DFT results

C10H11NO2S (P-1) / r2SCAN+rVV10 / energy separation ΔE to the next valence band: 0.00 eV
Lu2PdO4 (Cmce) / r2SCAN / energy separation ΔE to the next valence band: 0.00 eV
YAs3O9 (Cc) / r2SCAN / energy separation ΔE to the next valence band: 0.00 eV
Rb2CaCd2S4 (C2/m) / r2SCAN+rVV10 / energy separation ΔE to the next valence band: 0.11 eV
erbium oxyselenide (P-3m1) / r2SCAN / energy separation ΔE to the next valence band: 0.00 eV
BiGaSe3 (P21/m) / r2SCAN+rVV10 / energy separation ΔE to the next valence band: 0.18 eV
Pr2(C2O4)3·6H2O (P21/c) / r2SCAN+rVV10 / energy separation ΔE to the next valence band: 0.00 eV
Rb2AgI3 (Pnma) / r2SCAN+rVV10 / energy separation ΔE to the next valence band: 0.00 eV
NbOIBr2 (C2) / r2SCAN+rVV10 / energy separation ΔE to the next valence band: 0.07 eV
Rb2K3InBr6 (C2/m) / r2SCAN+rVV10 / energy separation ΔE to the next valence band: 1.26 eV
K2P3 (Fmmm) / r2SCAN+rVV10 / energy separation ΔE to the next valence band: 0.76 eV
hexagonal ammonium fluoride / r2SCAN+rVV10 / energy separation ΔE to the next valence band: 0.00 eV